Calculated properties

| formula | symmetry | method | energy relative to the composition-weighted average of Pb3Sn2S5 and Pb3Sn2Se5 in their C2/m forms [meV/atom] |
|---|---|---|---|
| Pb3Sn2Se2S3 | C2/m | LDA | 6.311 |